LAK on r2SCAN geometries gives an In atom (bonded to 6 O at 2.08 to 2.45 Å) in InGaZnO4 with an amorphous structure (defect-free quenched configuration #3) (remark: such values missed their lab check, which had only other elements; a learned potential made the glass) a C_Q(¹¹⁵In) of 236 MHz.